First-principles data

HSE06+D3 gives hexagonal ZrClI3 (P6_3mc, #186) a mass density of 3.413 g cm⁻³, a mean nearest-neighbour (NN) spacing of 2.532 Å, an a of 8.960 Å and an average distance from the Zr site to its first coordination shell of 2.311 Å.